Calculated properties

According to SCAN, the (100) surface of SnGeTe2 in Fdd2 (19.4 Å film) (remark: doubtful: it includes the strain energy of another functional's geometry) has a surface energy γ of 0.4 J m⁻².
According to DFT (PBEsol), the (100) ZnTa8 surface in I4/mmm (t_film = 9.6 Å) has a surface energy γ of 3.0 J m⁻².
According to HSE06 hybrid DFT, the (110) Ga2Mg4N surface in I4_1/amd (t_film = 6.0 Å) (remark: doubtful: it includes the strain energy of another functional's geometry) has a surface energy γ of 1.2 J m⁻².
At the optPBE-vdW level, the (010) Cd2MgS3 surface in Cmc2_1 (t_film = 10.6 Å) (remark: doubtful: it includes the strain energy of another functional's geometry) shows a surface energy γ of 0.5 J m⁻².
According to PET-OMat-S (machine-learned potential), the (100) Cu3Ni surface in I4/mmm (t_film = 7.1 Å) has a surface energy γ of 1.8 J m⁻².
At the r2SCAN meta-GGA level, the (11-20) AlBaLiF6 surface in P312 (t_film = 5.1 Å) shows a surface energy γ of 0.6 J m⁻².
At the r2SCAN+SOC level, the (101) RhCa2 surface in I4/mcm (t_film = 9.2 Å) (remark: doubtful: it includes the strain energy of another functional's geometry) shows a surface energy γ of 0.7 J m⁻².
According to HSE06 hybrid DFT, the (100) surface of CaNiGe in P4/nmm (8.3 Å film) (remark: doubtful: it includes the strain energy of another functional's geometry) has a surface energy γ of 0.9 J m⁻².
At the PET-MAD-S 1.6 (machine-learned potential) level, the (11-20) AuCaBa2 surface in R3m (t_film = 8.9 Å) shows a surface energy γ of 0.4 J m⁻².
At the r2SCAN meta-GGA level, the (110) surface of Fe5Pt2PdNi2 in P4/mmm (5.6 Å film) (remark: doubtful: it includes the strain energy of another functional's geometry) shows a surface energy γ of 2.2 J m⁻².
At the DFT (PBEsol) level, the (101) AgCoZr4 surface in P4/mcc (t_film = 4.1 Å) shows a surface energy γ of 1.8 J m⁻².
At the DFT (PBEsol) level, the (001) CuNiPdLa2 surface in P2_1/m (t_film = 14.0 Å) shows a surface energy γ of 1.1 J m⁻².
At the r2SCAN meta-GGA level, the (100) surface of RuBiSb in P21/c (11.4 Å film) shows a surface energy γ of 0.9 J m⁻².
According to r2SCAN meta-GGA, the (010) ZnSr2GeN surface in P2_1/m (t_film = 9.4 Å) has a surface energy γ of 1.0 J m⁻².
According to r2SCAN meta-GGA, the (100) Ir8Fe3 surface in C2/m (t_film = 12.2 Å) (remark: doubtful: it includes the strain energy of another functional's geometry) has a surface energy γ of 3.1 J m⁻².
At the sX-LDA level, the (11-20) Zn3Be2Se5 surface in R3m (t_film = 7.7 Å) (remark: doubtful: it includes the strain energy of another functional's geometry) shows a surface energy γ of 0.5 J m⁻².